DFT results

compound  space group  system  functional  remark  result
Mo3ReS6Se2  Pmm2  neutral S vacancy (next to 2 Mo and 1 Re), 24-atom cell  GFN1-xTB (tight binding)  doubtful: it relaxed to a cell whose proportions differ from the given one's by over 8%  electronic density of states near the Fermi level (within about 0.4 eV) 0.237 states/eV per atom
CdGaSbTe  R3m, rhombohedral  (11-20) surface plane, 8.8 Å thick layer  r²SCAN+D3(BJ)  -  calculated minimum vertical band gap 1.497 eV
CuIn2AsTe2  I-4m2, tetragonal  neutral Cu-on-In antisite defect, supercell size: 30 atoms, reference: pure elements  DFT-PBEsol  -  ΔEf 1.1 eV
K8Na3Tl13  R-3m, rhombohedral  neutral K self-interstitial, 24 atoms per supercell  DFT-r2SCAN  -  largest host-atom relaxation distance 1.008 angstrom
NbW2Mo4  Fmmm, orthorhombic  -  r²SCAN+SOC  -  electronic density of states near the Fermi level (within about 0.2 eV) 0.434 states/eV per atom
ZrTiNi2Si2  Amm2, orthorhombic  -  optPBE-vdW  -  calculated energy gap 0.0 eV
strontium tungstate  C2/c, monoclinic  Bi on the W site, on 1 of 4 sublattice sites  DFT-r2SCAN  -  total spin moment ms of the cell 1 Bohr magnetons; largest on-site spin moment 0.270 Bohr magnetons
NaInSe2  R-3m, rhombohedral  (11-20) surface plane, 4.0 Å thick layer  LAK  -  electron affinity 3.1 eV
Cs2MoOCl5  I4mm, tetragonal  (100) surface plane, 14.3 Å thick layer  DFT-PBEsol  -  surface energy γ 0.1 J m⁻²
In2VO5  Cmcm, orthorhombic  (001) surface plane, 15.4 Å thick layer  DFT-r2SCAN  -  electron affinity 5.2 eV
Mg4La4Zn3CdIn4  P-43m, cubic  -  PET-MAD-S 1.6 (machine-learned potential)  -  G_VRH 16.40 GPa; VRH-averaged elastic modulus E 44.88 GPa; max. Γ phonon freq. (computed cell) 196.6 cm⁻¹; ΔH_mix relative to MgLaZnIn (F-43m) and MgLaCdIn (F-43m) 0.502 meV atom⁻¹; Poisson's ratio (Hill) 0.369; polycrystalline longitudinal sound velocity 3.619 km/s
Y2CN2O2  P-3m1  (11-20) surface, 3.7 Å film  r²SCAN+rVV10  -  calculated minimum vertical band gap 3.970 eV
YSc4In3N8  C2/m, monoclinic  C on the N site (next to 2 In, 2 Sc and 2 Y), on 1 of 16 sublattice sites  DFT-PBEsol  doubtful  total spin moment ms of the cell 0.378 Bohr magnetons; largest on-site spin moment 0.135 Bohr magnetons
SrLa5Ag6  Cmmm  (010) surface, 8.0 Å film  r²SCAN+SOC  doubtful: it includes the strain energy of another functional's geometry  surface energy γ 0.8 J m⁻²
Hf5In2  C2/m  -  MACE-MPA-0 (machine-learned potential)  -  lowest zone-center optical phonon frequency (negative if imaginary) 52.21 cm⁻¹
AlSCl  P21/m, monoclinic  neutral Cl vacancy, supercell size: 48 atoms, reference: pure elements  rVV10  -  ΔEf 3.6 eV
CaCuAl  Pnma, orthorhombic  (100) surface plane, 14.0 Å thick layer  r²SCAN+D3(BJ)-ATM  -  work function φ 3.9 eV
BaMn2Al9  P6/mmm  -  DFT-PBEsol  -  formation energy per atom -0.2 eV per atom
keithconnite (Pd20Te7)  -  Se on the Te site (12-fold site), on 1 of 14 sublattice sites  MACE-MPA-0 (machine-learned potential)  -  ΔE_sub 0.8 eV
Hf2TiNi4Ge4  Immm, orthorhombic  -  r²SCAN+rVV10  -  electronic density of states near the Fermi level (within about 0.4 eV) 0.408 states/eV per atom
CuInSeS  Cc, monoclinic  -  PET-OMat-S (machine-learned potential)  -  volume per atom 23 Å³ per atom
Hf2Ge  I4/mcm, tetragonal  Sr on the Hf site, on 1 of 16 sublattice sites  DFT-r2SCAN  -  lattice constant a 6.663 angstrom; lattice constant c 5.342 angstrom; average distance from the impurity site to the 15 nearest atoms 3.293 angstrom; change in cell volume per atom 2.928 %
Ag5Cu6Al  Cm  neutral Ag-on-Cu antisite (site 1 of 6), 36-atom cell, from the pure elements  SG4  doubtful: it includes the strain energy of another functional's geometry  ΔEf 0.2 eV
ZrAuZn4  P6/mmm  neutral Zn vacancy, 36-atom cell, from the pure elements  r²SCAN+SOC  doubtful: it includes the strain energy of another functional's geometry  ΔEf 0.4 eV
LiAgGa2S4  I-42m, tetragonal  -  DFT-HSE06  -  calculated maximum bandgap in the neighbourhood of the Fermi energy 2.642 eV; calculated energy separation between the highest filled and lowest empty states 2.642 eV
two-layer pseudowollastonite (calcium metasilicate)  -  In on the Si site (site 1 of 2), on 1 of 6 sublattice sites  DFT-HSE06  -  calculated maximum bandgap in the neighbourhood of the Fermi energy 4.364 eV; calculated energy separation between the highest filled and lowest empty states 0.027 eV; total spin moment ms of the cell 1 Bohr magnetons; largest on-site spin moment 0.303 Bohr magnetons
BaRh2F12  P-1, triclinic  O on the F site (site 2 of 6), on 1 of 24 sublattice sites  HISS  -  calculated energy separation between the highest filled and lowest empty states 3.058 eV; total spin moment ms of the cell 9 Bohr magnetons; largest on-site spin moment 1.277 Bohr magnetons
MoMnGaC  P63mc, hexagonal  N on the C site, on 1 of 8 sublattice sites  DFT-r2SCAN  -  lattice constant a 2.981 angstrom; lattice constant c 12.87 angstrom; average distance from the impurity site to the 6 nearest atoms 2.104 angstrom; change in cell volume per atom 0.798 %
La4Ce2CoSn2  Amm2, orthorhombic  -  DFT-PBEsol  -  magnetic moment per atom 0.2 μ_B/atom
SrBiSe2F  -  Ti on the Bi site in a sheet, on 1 of 4 sublattice sites  optPBE-vdW  -  calculated energy separation between the highest filled and lowest empty states 0.000 eV
copper(I) tetracyanoborate  P-43m, cubic  vanadium on the Cu site, on 1 of 4 sublattice sites  DFT-HSE06  -  total spin moment ms of the cell 4 Bohr magnetons; largest on-site spin moment 2.621 Bohr magnetons
Zr2Ti3N5  Immm, orthorhombic  (010) surface plane, 4.4 Å thick layer  SG4  -  work function φ 2.4 eV